Simulation summary

Compound & Space group & Theory & Result \\
\hline
orthorhombic CrCuTl$_2$S$_4$ & Fddd & r2SCAN+SOC & magnetocrystalline anisotropy coefficient 0.10 MJ/m³; magnetic anisotropy ΔE 0.12 meV per magnetic atom \\
Ni2PdPt2 & C2/m & r2SCAN+SOC & magnetocrystalline anisotropy coefficient 4.85 MJ/m³; magnetic anisotropy ΔE 1.0 meV per magnetic atom; anisotropy field 25 T; magnetic hardness parameter √(K/(μ₀M_s²)) 5.04; BH_max limit 48 kJ/m³ \\
hexagonal Co$_6$Ge$_2$P & P-62m & r2SCAN+SOC & magnetocrystalline anisotropy coefficient 0.11 MJ/m³; magnetic anisotropy ΔE 0.012 meV per magnetic atom; anisotropy field 0.44 T; magnetic hardness parameter √(K/(μ₀M_s²)) 0.60; BH_max limit 78 kJ/m³ \\
V5FeSi2 & P-4m2 & r2SCAN+SOC & magnetocrystalline anisotropy coefficient 0.061 MJ/m³; magnetic anisotropy ΔE 0.038 meV per magnetic atom \\